DFT results

CoMnGe [#189], (10-10) surface plane, film 15.8 angstroms in thickness
functional: HSE06
theoretical electronic band gap: 0.00 eV

Ca3BaSe4 [#194], v_Se^0 center (next to 3 Ba and 3 Ca), 48 atoms per supercell
functional: B3PW91
theoretical E_gap (HOMO-LUMO): 1.046 eV

CaZn2Bi2 [P-3m1], (10-11) surface, 3.5 Å film
functional: PBEsol
surface formation energy: 0.39 J m⁻²

D022 Ni3Mo [#139], (100) surface plane, film 7.1 angstroms in thickness
functional: r2SCAN
mean NN distance: 2.438 angstrom
distance between the top and bottom atomic planes of the slab: 5.334 angstrom
minimum interatomic distance: 2.400 angstrom